Relaxed structures from a DFT study of a Si dangling bond (backed by two O and one Si) near the interface of SiO2 on Si(111)

They can include metastable forms and reference structures, such as a clean host or a free molecule. Learned potentials proposed many of the starting structures, and made any amorphous part.

A reaction's end (H7O86Si182, net moment 1 μB), relaxed in r2SCAN:
275
Lattice="11.5491 0 0 0 13.3358 0 -0.2515 0.7446 30.4363" pbc="T T T"
Si 7.599 0.206 0.648
Si 9.52 3.627 0.567
Si 11.423 0.285 0.682
Si 1.939 3.459 0.732
Si 0.01 6.901 0.722
Si 3.729 6.936 0.71
Si 1.833 10.283 0.707
Si 5.588 10.333 0.683
Si 9.569 10.267 0.664
Si 3.767 0.396 0.775
Si 5.653 3.603 0.811
Si 7.591 6.857 0.839
Si 7.573 9.172 1.341
Si 7.625 2.467 1.395
Si 11.441 2.511 1.43
Si 1.834 12.527 1.427
Si 1.877 5.724 1.478
Si 9.587 5.813 1.477
Si 11.474 9.141 1.475
Si 3.731 9.155 1.505
Si 5.657 12.526 1.496
Si 9.527 12.477 1.475
Si 5.632 5.823 1.57
Si 3.8 2.505 1.749
Si 7.601 9.166 3.748
Si 7.628 2.478 3.788
Si 11.457 2.5 3.813
Si 1.858 5.783 3.846
Si 9.569 5.812 3.835
Si 11.462 9.148 3.831
Si 1.834 12.505 3.805
Si 9.534 12.487 3.831
Si 5.665 5.829 3.905
Si 3.757 9.157 3.855
Si 5.676 12.504 3.854
Si 3.775 2.494 4.04
Si 9.54 1.377 4.61
Si 7.624 4.705 4.596
Si 11.473 4.703 4.642
Si 1.834 8.024 4.609
Si 5.696 8.066 4.624
Si 9.52 8.05 4.591
Si 3.746 11.388 4.628
Si 7.605 11.37 4.6
Si 11.464 11.378 4.606
Si 1.809 1.369 4.658
Si 5.726 1.372 4.673
Si 3.762 4.727 4.725
Si 1.822 1.366 7.017
Si 5.717 1.369 7.02
Si 9.543 1.377 6.976
Si 7.63 4.715 6.961
Si 11.476 4.711 6.994
Si 1.845 8.038 6.967
Si 9.535 8.049 6.966
Si 5.702 8.062 6.984
Si 3.76 11.385 6.993
Si 7.62 11.369 6.966
Si 11.465 11.379 6.968
Si 3.77 4.722 7.054
Si 7.633 0.247 7.775
Si 3.769 0.269 7.789
Si 11.447 0.251 7.79
Si 1.839 3.595 7.789
Si 5.716 3.603 7.766
Si 9.545 3.601 7.754
Si 7.616 6.936 7.768
Si 11.468 6.941 7.757
Si 3.774 6.952 7.777
Si 1.83 10.258 7.757
Si 5.693 10.28 7.772
Si 9.545 10.268 7.766
Si 1.853 3.598 10.137
Si 5.734 3.602 10.112
Si 9.556 3.605 10.106
Si -0.059 6.944 10.12
Si 3.785 6.94 10.125
Si 7.625 6.94 10.137
Si 1.835 10.253 10.116
Si 5.707 10.276 10.133
Si 9.557 10.272 10.135
Si 7.632 13.581 10.129
Si 11.452 0.247 10.152
Si 3.778 0.269 10.159
Si -0.082 2.483 10.891
Si 3.804 2.518 10.891
Si 7.65 2.469 10.886
Si 1.866 5.822 10.907
Si 5.697 5.813 10.912
Si 9.567 5.833 10.879
Si -0.084 9.149 10.948
Si 3.772 9.162 10.885
Si 7.636 9.169 10.92
Si 1.841 12.469 10.899
Si 5.709 12.486 10.94
Si 9.529 12.479 10.968
Si -0.068 2.483 13.237
Si 3.83 2.545 13.24
Si 7.672 2.462 13.235
Si 9.587 5.837 13.225
Si 3.776 9.16 13.227
Si 1.89 5.821 13.269
Si 5.701 5.803 13.274
Si -0.089 9.143 13.33
Si 7.648 9.177 13.286
Si 1.837 12.455 13.251
Si 5.713 12.485 13.309
Si 9.509 12.487 13.347
Si 1.905 1.383 13.869
Si 7.676 4.695 13.931
Si 5.73 1.402 14.019
Si -0.045 4.706 13.997
Si 1.879 8.038 14.044
Si 5.71 8.047 13.955
Si 3.773 11.359 14.037
Si 9.584 1.389 14.112
Si 9.524 8.014 14.121
Si -0.109 11.38 14.085
Si 3.784 4.731 14.175
Si 7.599 11.358 14.204
Si 1.959 1.351 16.163
Si 7.707 4.659 16.247
Si -0.017 4.686 16.344
Si 5.719 8.048 16.275
Si 5.734 1.405 16.361
Si 1.924 8.046 16.402
Si 3.753 11.339 16.387
Si 11.391 11.379 16.449
Si 9.618 1.407 16.505
Si 9.481 7.954 16.518
Si 3.798 4.74 16.622
Si 7.563 11.334 16.636
Si 1.835 3.48 17.149
Si 5.817 3.629 17.149
Si -0.014 6.917 17.098
Si 1.776 10.274 17.108
Si 0.084 13.648 17.078
Si 3.829 13.576 17.058
Si 9.624 3.67 17.237
Si 7.468 6.785 17.165
Si 7.627 13.651 17.186
Si 3.883 7.047 17.311
Si 5.571 10.156 17.297
Si 9.514 10.166 17.321
H 3.801 13.599 18.539
O 0.555 0.556 18.665
O 6.958 6.455 18.734
O 7.452 0.576 18.815
O 1.492 3.159 18.804
O 6.154 3.857 18.767
O 1.628 10.266 18.751
O 9.78 3.909 18.892
O 4.156 7.419 18.931
O 5.242 9.846 18.917
O 9.592 9.914 18.976
Si 0.054 6.89 19.407
Si 1.209 1.722 19.564
Si 6.578 5.152 19.644
H 1.315 4.781 19.722
Si 4.551 8.708 19.867
O 1.279 5.729 20.011
O 10.228 6.289 20.042
O 8.031 11.698 20.046
O 2.583 1.22 20.249
Si 9.52 4.805 20.219
O 0.63 8.212 20.156
Si 1.623 9.537 20.172
Si 8.053 13.305 20.167
O 9.548 0.526 20.397
Si 8.919 10.39 20.367
O 7.935 4.857 20.488
O 3.141 9.146 20.551
O 5.328 5.364 20.669
O 0.166 1.966 20.769
H 1.457 5.871 21.008
O 7.987 9.261 21.047
O 5.538 8.473 21.155
O 1.107 10.597 21.263
O 10.05 10.745 21.445
O 7.197 13.749 21.43
Si 10.679 0.929 21.465
O 10.206 4.208 21.541
O 4.793 1.435 21.571
Si 3.196 1.518 21.706
O -0.107 12.916 21.91
Si 6.716 9.173 22.049
Si -0.117 11.303 22.032
O 2.746 3.01 22.186
Si 5.245 5.497 22.276
Si 6.042 0.87 22.416
O 1.447 6.439 22.47
O 6.304 10.645 22.582
O 10.104 1.82 22.704
O 6.678 6.112 22.666
O 3.969 6.412 22.753
H 0.554 6.629 22.774
O 2.639 13.805 22.817
Si 10.489 3.393 22.906
O 5.178 4.091 23.062
O 0.482 3.563 23.292
O 5.537 12.983 23.314
O 6.648 1.987 23.4
O 7.105 8.426 23.456
Si 2.038 3.388 23.605
Si 2.62 6.249 23.635
O -0.023 10.887 23.573
Si 6.024 11.564 23.88
Si 7.032 6.91 24.014
O 9.723 4.071 24.134
Si 6.03 3.26 24.154
O 2.59 4.758 24.221
Si 2.255 0.67 24.39
O 8.427 6.354 24.645
O 0.728 13.579 24.631
O 2.336 2.251 24.698
O 7.251 4.061 24.807
O 4.807 11.01 24.78
O 7.321 11.755 24.843
O 2.258 7.191 24.887
O 2.28 10.834 24.939
H 9.842 13.072 24.87
O 5.788 6.607 25.032
Si 0.689 10.596 24.982
Si 8.655 4.79 25.085
O 0.502 9.039 25.307
O 3.291 13.2 25.322
O 5.037 2.843 25.354
Si 3.533 11.617 25.57
Si 11.092 13.074 25.625
Si 1.413 7.945 26.061
O 0.017 11.577 26.076
Si 7.53 11.979 26.441
O 9.098 4.679 26.628
Si 5.719 6.264 26.626
O 7.514 13.547 26.825
O 10.938 0.685 26.907
Si 5.084 3.247 26.926
O 0.314 7.119 26.937
O 8.932 11.296 26.881
O 5.798 4.702 27.018
O 7.015 7.044 27.144
O 2.46 8.572 27.122
O 4.329 6.782 27.231
O 6.348 11.254 27.239
O 3.746 11.417 27.161
O 3.619 3.317 27.572
O 5.908 2.122 27.723
O 8.474 2.427 27.779
O 10.927 3.176 27.819
O 10.616 9.369 27.788
O 1.555 1.777 27.911
Si 9.409 3.724 27.905
Si 7.303 1.353 27.954
Si -0.044 1.676 28.04
Si 3.737 8.071 27.992
O 4.88 9.206 27.991
Si 5.009 10.815 27.99
O 9.443 7.052 28.083
Si 10.886 7.78 28.069
Si 9.298 10.277 28.085
O 8.052 9.246 28.241
Si 7.947 7.635 28.292
Si 2.68 2.638 28.691
O 9.189 4.445 29.337
O 7.325 0.731 29.439
O 9.457 11.118 29.448
O 11.065 1.071 29.468
O 0.003 7.598 29.519
O 3.343 7.687 29.495
O 5.06 11.335 29.504
O 3.509 1.581 29.606
O 1.977 3.82 29.568
H 1.597 10.986 29.649
O 7.246 7.224 29.667
H 5.238 4.362 29.765

A reaction's end (H7O86Si182, net moment 1 μB), relaxed in r2SCAN:
275
Lattice="11.5491 0 0 0 13.3358 0 -0.2515 0.7446 30.4363" pbc="T T T"
Si 7.607 0.198 0.638
Si 9.537 3.622 0.555
Si 11.433 0.283 0.684
Si 1.952 3.451 0.723
Si 0.026 6.896 0.722
Si 3.744 6.93 0.723
Si 1.848 10.275 0.705
Si 5.602 10.33 0.684
Si 9.585 10.26 0.661
Si 3.776 0.389 0.764
Si 5.668 3.599 0.801
Si 7.61 6.85 0.836
Si 7.587 9.165 1.336
Si 7.639 2.461 1.381
Si 11.455 2.508 1.429
Si 1.845 12.521 1.42
Si 1.89 5.715 1.477
Si 9.604 5.806 1.475
Si 11.488 9.135 1.475
Si 3.746 9.151 1.508
Si 5.667 12.522 1.493
Si 9.537 12.471 1.467
Si 5.651 5.816 1.566
Si 3.815 2.5 1.736
Si 7.613 9.161 3.741
Si 7.64 2.474 3.774
Si 11.468 2.498 3.808
Si 1.869 5.776 3.841
Si 9.582 5.806 3.831
Si 11.474 9.144 3.828
Si 1.844 12.502 3.797
Si 5.686 12.502 3.848
Si 9.543 12.483 3.821
Si 5.678 5.823 3.899
Si 3.769 9.154 3.854
Si 3.787 2.491 4.028
Si 1.82 1.367 4.649
Si 9.55 1.373 4.6
Si 7.635 4.7 4.589
Si 11.484 4.698 4.641
Si 1.845 8.018 4.604
Si 9.53 8.045 4.586
Si 5.707 8.061 4.62
Si 3.755 11.387 4.621
Si 7.615 11.366 4.592
Si 11.473 11.376 4.598
Si 5.738 1.37 4.665
Si 3.773 4.721 4.72
Si 1.83 1.366 7.008
Si 5.725 1.369 7.01
Si 9.55 1.375 6.963
Si 3.778 4.718 7.047
Si 7.636 4.712 6.952
Si 11.483 4.708 6.99
Si 1.852 8.033 6.959
Si 9.542 8.047 6.961
Si 5.71 8.059 6.979
Si 3.765 11.386 6.983
Si 7.627 11.369 6.956
Si 11.47 11.379 6.958
Si 9.549 3.599 7.748
Si 1.835 10.257 7.743
Si 7.639 0.247 7.767
Si 3.776 0.271 7.782
Si 11.452 0.253 7.782
Si 1.845 3.594 7.789
Si 5.723 3.602 7.764
Si 3.779 6.949 7.774
Si 7.622 6.933 7.766
Si 11.474 6.938 7.754
Si 5.697 10.28 7.763
Si 9.55 10.268 7.759
Si 7.633 0.252 10.119
Si 11.451 0.255 10.142
Si 1.851 3.602 10.137
Si 5.732 3.605 10.11
Si 9.552 3.607 10.098
Si -0.059 6.942 10.115
Si 3.783 6.942 10.122
Si 7.624 6.941 10.134
Si 1.831 10.254 10.098
Si 5.702 10.282 10.12
Si 9.554 10.276 10.128
Si 3.777 0.275 10.15
Si 3.799 2.523 10.896
Si 7.647 2.474 10.89
Si 11.458 2.491 10.892
Si 1.864 5.826 10.919
Si 5.693 5.816 10.916
Si 9.565 5.834 10.881
Si -0.087 9.151 10.939
Si 3.765 9.168 10.876
Si 7.627 9.175 10.909
Si 1.837 12.469 10.884
Si 5.707 12.495 10.934
Si 9.526 12.487 10.964
Si -0.083 2.497 13.237
Si 7.665 2.473 13.24
Si 3.816 2.553 13.245
Si 9.587 5.84 13.228
Si 3.763 9.17 13.215
Si 1.83 12.457 13.231
Si 1.882 5.828 13.284
Si 5.689 5.808 13.279
Si -0.097 9.145 13.316
Si 7.63 9.185 13.27
Si 5.708 12.502 13.302
Si 9.503 12.499 13.341
Si 1.883 1.381 13.852
Si 7.669 4.708 13.938
Si 5.717 1.417 14.03
Si -0.051 4.714 14.035
Si 5.69 8.059 13.954
Si 3.768 11.374 14.026
Si 9.571 1.398 14.131
Si 9.503 8.029 14.101
Si 1.869 8.052 14.056
Si 11.428 11.382 14.07
Si 3.772 4.737 14.202
Si 7.587 11.368 14.195
Si 1.918 1.37 16.137
Si 7.705 4.678 16.253
Si 5.666 8.06 16.272
Si 5.713 1.435 16.375
Si -0.013 4.738 16.387
Si 1.878 8.064 16.411
Si 3.739 11.371 16.373
Si 11.369 11.376 16.428
Si 9.601 1.425 16.531
Si 9.447 7.976 16.483
Si 7.542 11.351 16.623
Si 3.776 4.745 16.657
Si 3.791 13.611 17.038
Si 7.437 6.816 17.142
Si -0.076 6.978 17.12
Si 1.769 10.305 17.099
Si 0.062 13.631 17.079
Si 1.816 3.471 17.182
Si 5.818 3.663 17.17
Si 7.598 13.663 17.191
Si 9.628 3.7 17.256
Si 3.833 7.058 17.332
Si 5.547 10.176 17.287
Si 9.483 10.174 17.303
H 3.744 13.64 18.519
O 1.533 2.962 18.742
O 6.929 6.507 18.707
O 1.674 10.365 18.735
O 0.532 13.77 18.666
O 7.4 0.541 18.82
O 6.207 3.894 18.772
O 9.767 3.93 18.897
O 4.165 7.456 18.925
O 5.229 9.882 18.905
O 9.552 9.906 18.946
Si 0.18 6.944 19.421
Si 1.186 1.614 19.568
Si 6.611 5.206 19.648
O 1.509 6.002 19.567
Si 4.535 8.747 19.865
O 7.991 11.654 20.039
O 10.369 6.284 20.076
O 0.537 8.389 20.12
Si 9.585 4.856 20.226
Si 1.61 9.62 20.158
Si 8.021 13.259 20.162
O 2.517 1.064 20.301
H 1.971 6.059 20.413
Si 8.915 10.368 20.36
O 9.525 13.791 20.358
O 7.988 4.981 20.463
O 3.123 9.186 20.531
O 0.108 1.911 20.731
O 5.347 5.388 20.662
H 1.132 4.332 21.042
O 5.529 8.508 21.146
O 7.998 9.242 21.066
O 1.144 10.715 21.242
O 10.069 10.739 21.406
O 7.193 13.709 21.439
Si 10.615 0.908 21.453
O 4.772 1.351 21.54
O 10.158 4.186 21.564
Si 3.176 1.425 21.721
Si -0.119 11.315 22.031
O -0.172 12.927 21.983
Si 6.713 9.177 22.053
O 2.751 2.922 22.18
Si 5.221 5.512 22.27
Si 6.032 0.853 22.408
O 1.446 6.763 22.51
O 6.311 10.653 22.588
O 9.982 1.8 22.658
O 6.659 6.109 22.675
O 3.954 6.427 22.742
H 0.576 7.035 22.81
Si 10.441 3.348 22.901
O 2.663 13.74 22.878
O 5.141 4.103 23.057
O 0.434 3.364 23.303
O 6.627 2.009 23.351
O 5.558 12.993 23.359
O 7.087 8.427 23.463
Si 2.006 3.355 23.559
Si 2.571 6.316 23.599
O -0.014 10.837 23.558
Si 6.035 11.562 23.894
Si 7.022 6.908 24.016
Si 6.013 3.268 24.127
O 2.46 4.789 24.085
O 9.721 4.046 24.153
Si 2.283 0.682 24.438
O 8.42 6.349 24.643
O 2.378 2.271 24.698
O 0.755 13.596 24.69
O 7.236 4.064 24.787
O 4.82 11.014 24.802
O 2.292 10.858 24.936
O 7.339 11.731 24.854
H 9.861 13.07 24.865
O 5.786 6.614 25.047
O 2.357 7.15 24.975
Si 0.707 10.575 24.966
Si 8.644 4.782 25.072
O 5.044 2.832 25.344
O 0.561 9.014 25.301
O 3.311 13.215 25.389
Si 3.544 11.624 25.587
Si 11.103 13.054 25.633
Si 1.466 7.93 26.079
O 0.014 11.545 26.059
Si 7.544 11.969 26.445
O 9.072 4.671 26.627
Si 5.729 6.254 26.633
O 7.525 13.539 26.823
Si 5.088 3.235 26.911
O 8.947 11.291 26.891
O 10.926 13.971 26.94
O 5.802 4.689 27.018
O 0.352 7.115 26.954
O 7.036 7.02 27.152
O 2.484 8.584 27.16
O 3.755 11.391 27.177
O 4.355 6.774 27.272
O 6.366 11.25 27.258
O 3.624 3.305 27.564
O 5.906 2.108 27.718
O 8.471 2.419 27.804
O 10.924 3.159 27.792
O 10.638 9.363 27.789
Si 7.301 1.342 27.949
O 1.552 1.765 27.907
Si 9.409 3.717 27.892
Si -0.048 1.662 28.032
Si 3.761 8.069 28.014
O 4.912 9.197 28.031
Si 5.025 10.807 28
O 9.471 7.043 28.083
Si 10.913 7.774 28.067
Si 9.318 10.265 28.083
O 8.074 9.231 28.246
Si 7.972 7.619 28.288
Si 2.682 2.627 28.676
O 9.216 4.441 29.331
O 7.317 14.049 29.435
O 11.069 1.085 29.477
O 0.019 7.599 29.526
O 3.355 7.681 29.516
O 9.477 11.104 29.451
O 5.07 11.341 29.513
O 3.511 1.571 29.598
O 1.982 3.808 29.562
H 1.614 10.974 29.649
O 7.277 7.209 29.67
H 5.253 4.362 29.755

A reaction's end (H7O86Si182, net moment 1 μB), relaxed in r2SCAN:
275
Lattice="11.5491 0 0 0 13.3358 0 -0.2515 0.7446 30.4363" pbc="T T T"
Si 7.594 0.19 0.64
Si 9.521 3.61 0.564
Si 11.42 0.272 0.685
Si 1.938 3.442 0.724
Si 0.009 6.884 0.721
Si 3.727 6.922 0.719
Si 9.57 10.25 0.662
Si 1.834 10.267 0.706
Si 5.591 10.316 0.69
Si 3.763 0.38 0.766
Si 5.653 3.588 0.805
Si 7.592 6.84 0.838
Si 7.575 9.154 1.343
Si 7.623 2.451 1.389
Si 11.442 2.497 1.431
Si 1.832 12.512 1.423
Si 1.875 5.706 1.477
Si 9.587 5.796 1.476
Si 3.731 9.141 1.51
Si 11.474 9.124 1.473
Si 5.654 12.512 1.492
Si 9.523 12.461 1.469
Si 5.633 5.807 1.568
Si 3.799 2.489 1.74
Si 7.603 9.151 3.747
Si 7.629 2.464 3.781
Si 11.458 2.487 3.811
Si 1.858 5.767 3.843
Si 9.57 5.798 3.834
Si 11.463 9.134 3.829
Si 1.834 12.492 3.802
Si 5.676 12.492 3.849
Si 9.533 12.473 3.825
Si 5.667 5.814 3.903
Si 3.758 9.144 3.857
Si 3.776 2.48 4.032
Si 9.541 1.363 4.603
Si 7.625 4.691 4.593
Si 11.474 4.689 4.641
Si 1.835 8.008 4.605
Si 9.521 8.036 4.59
Si 5.697 8.052 4.623
Si 3.747 11.376 4.624
Si 7.606 11.357 4.595
Si 11.463 11.365 4.6
Si 1.81 1.356 4.654
Si 5.727 1.359 4.668
Si 3.763 4.711 4.721
Si 1.825 1.355 7.013
Si 5.719 1.358 7.014
Si 9.546 1.366 6.967
Si 3.773 4.708 7.05
Si 7.632 4.703 6.957
Si 11.478 4.698 6.992
Si 1.847 8.023 6.962
Si 5.705 8.05 6.982
Si 9.538 8.037 6.964
Si 3.762 11.374 6.988
Si 7.622 11.358 6.96
Si 11.465 11.368 6.963
Si 9.546 3.588 7.75
Si 1.832 10.245 7.745
Si 7.637 0.237 7.767
Si 11.448 0.241 7.784
Si 3.771 0.259 7.783
Si 1.841 3.583 7.788
Si 5.719 3.59 7.763
Si 3.777 6.938 7.771
Si 7.619 6.923 7.766
Si 11.471 6.928 7.754
Si 5.696 10.269 7.766
Si 9.545 10.257 7.761
Si 1.856 3.588 10.137
Si 5.737 3.59 10.109
Si 9.559 3.595 10.101
Si -0.053 6.932 10.115
Si 3.789 6.928 10.119
Si 7.63 6.928 10.136
Si 1.836 10.241 10.101
Si 5.711 10.269 10.125
Si 9.558 10.263 10.131
Si 7.639 13.575 10.119
Si 11.453 13.575 10.145
Si 3.782 0.261 10.152
Si -0.081 2.476 10.89
Si 3.807 2.509 10.889
Si 7.655 2.46 10.885
Si 1.872 5.812 10.908
Si 5.701 5.801 10.907
Si 9.574 5.822 10.876
Si -0.081 9.138 10.935
Si 3.775 9.152 10.868
Si 7.638 9.159 10.916
Si 1.842 12.456 10.881
Si 5.716 12.482 10.928
Si 9.532 12.471 10.964
Si -0.066 2.478 13.237
Si 3.83 2.534 13.239
Si 7.679 2.457 13.235
Si 9.601 5.825 13.222
Si 3.78 9.157 13.207
Si 1.838 12.441 13.228
Si 1.9 5.814 13.273
Si 5.706 5.79 13.27
Si -0.088 9.136 13.313
Si 7.647 9.167 13.283
Si 5.725 12.488 13.294
Si 9.512 12.483 13.343
Si 1.903 1.363 13.849
Si 7.686 4.691 13.927
Si 5.703 8.036 13.941
Si 5.735 1.402 14.02
Si -0.032 4.7 14.01
Si 1.883 8.041 14.029
Si 3.786 11.36 14.002
Si 9.588 1.384 14.122
Si 9.529 8.006 14.107
Si -0.107 11.369 14.07
Si 3.792 4.719 14.181
Si 7.601 11.351 14.196
Si 1.951 1.333 16.136
Si 7.731 4.663 16.243
Si 5.714 8.043 16.261
Si 3.773 11.358 16.344
Si 5.741 1.416 16.364
Si 0.02 4.688 16.361
Si 1.931 8.074 16.385
Si 11.388 11.368 16.433
Si 9.625 1.408 16.52
Si 9.493 7.955 16.502
Si 3.809 4.718 16.635
Si 7.561 11.332 16.628
Si 3.83 13.585 17.041
Si 7.475 6.796 17.14
Si 0.007 6.932 17.087
Si 1.805 10.315 17.079
Si 0.085 13.625 17.082
Si 1.85 3.438 17.159
Si 5.852 3.64 17.165
Si 9.652 3.682 17.24
Si 7.624 13.649 17.188
Si 3.87 7.036 17.287
Si 5.561 10.147 17.271
Si 9.507 10.159 17.308
H 3.783 13.594 18.523
O 0.538 0.462 18.678
O 1.542 3.005 18.748
O 6.921 6.509 18.705
O 1.748 10.399 18.726
O 7.423 0.553 18.817
O 6.24 3.878 18.775
O 9.807 3.943 18.889
O 5.198 9.797 18.881
O 4.021 7.384 18.964
O 9.561 9.887 18.96
Si 0.142 7.025 19.392
Si 1.204 1.643 19.563
Si 6.632 5.197 19.635
H 2.429 6.422 19.698
Si 4.507 8.702 19.867
O 1.554 6.088 20.014
O 8.04 11.684 20.047
O 10.434 6.279 20.095
O 0.543 8.443 20.082
Si 1.632 9.681 20.146
Si 9.607 4.847 20.215
Si 8.034 13.29 20.168
O 2.545 1.106 20.289
O 9.516 0.541 20.395
Si 8.92 10.372 20.362
O 8.018 5.002 20.455
O 3.106 9.158 20.562
O 5.366 5.378 20.654
O 0.147 1.941 20.75
H 1.558 6.175 21.046
O 5.514 8.473 21.139
O 7.975 9.259 21.058
O 1.151 10.755 21.233
O 10.081 10.712 21.415
O 7.172 13.705 21.436
Si 10.64 0.948 21.469
O 4.772 1.39 21.573
O 10.21 4.213 21.555
Si 3.174 1.454 21.724
Si 6.692 9.173 22.044
Si -0.124 11.329 22.033
O 11.363 12.937 21.974
O 2.733 2.951 22.193
Si 5.247 5.491 22.262
Si 6.027 0.85 22.421
O 1.432 6.501 22.507
O 6.271 10.643 22.575
O 10.067 1.845 22.703
O 6.669 6.109 22.676
O 3.952 6.398 22.717
H 0.532 6.639 22.819
Si 10.483 3.404 22.917
O 2.641 13.755 22.86
O 5.17 4.083 23.041
O 0.475 3.542 23.312
O 6.645 1.986 23.376
O 5.536 12.983 23.352
O 7.067 8.428 23.457
Si 2.033 3.359 23.601
Si 2.624 6.24 23.642
O -0.01 10.844 23.553
Si 6.013 11.551 23.89
Si 7.008 6.913 24.024
Si 6.025 3.254 24.136
O 9.726 4.102 24.141
O 2.59 4.741 24.193
Si 2.254 0.652 24.425
O 2.331 2.238 24.713
O 8.403 6.364 24.661
O 0.726 13.562 24.663
O 7.244 4.061 24.787
O 4.799 10.997 24.794
O 7.319 11.72 24.843
O 2.293 7.161 24.917
O 2.276 10.829 24.947
H 9.835 13.057 24.868
O 5.761 6.604 25.037
Si 0.688 10.57 24.972
Si 8.64 4.797 25.086
O 5.032 2.833 25.334
O 0.521 9.009 25.294
O 3.287 13.19 25.369
Si 3.528 11.603 25.59
Si 11.079 13.045 25.633
Si 1.426 7.926 26.07
O -0.006 11.538 26.062
Si 7.527 11.957 26.44
O 9.073 4.67 26.631
Si 5.706 6.245 26.631
O 7.51 13.526 26.817
Si 5.072 3.225 26.909
O 0.321 7.101 26.939
O 8.93 11.278 26.882
O 10.92 13.977 26.927
O 5.787 4.681 27.007
O 7.007 7.018 27.146
O 2.464 8.563 27.133
O 6.346 11.236 27.242
O 3.741 11.385 27.178
O 4.322 6.759 27.25
O 3.608 3.293 27.556
O 5.894 2.095 27.703
O 8.456 2.413 27.776
O 10.911 3.152 27.794
O 10.616 9.349 27.782
Si 7.29 1.333 27.944
O 1.541 1.758 27.905
Si 9.397 3.707 27.899
Si -0.058 1.656 28.036
Si 3.737 8.055 28.004
O 4.89 9.181 28
Si 5.012 10.791 27.998
O 9.443 7.032 28.072
Si 10.886 7.76 28.066
Si 9.298 10.255 28.082
O 8.05 9.223 28.233
Si 7.946 7.612 28.287
Si 2.67 2.618 28.68
O 9.192 4.425 29.334
O 9.457 11.094 29.446
O 7.311 14.05 29.431
O 11.055 1.07 29.473
O -0.002 7.58 29.517
O 3.335 7.677 29.505
O 5.066 11.314 29.51
O 3.501 1.563 29.596
O 1.971 3.803 29.559
H 1.6 10.967 29.648
O 7.251 7.204 29.666
H 5.239 4.35 29.758
